compound; space group; method; result
LiSmW₂O₈; P-1; r2SCAN shifted to the HSE06 gap; "RI at 589 nm (vibration direction 43° from a) 2.06; RI at 589 nm (27° from the c axis) 2.10; principal refractive index at 589 nm (47° from b) 2.15"
YInSe2; R-3m; r2SCAN+rVV10 shifted to the HSE06 gap; "refractive index for 589 nm light polarised normal to the c axis 3.24; index of refraction for c-polarized light (589 nm) 3.61"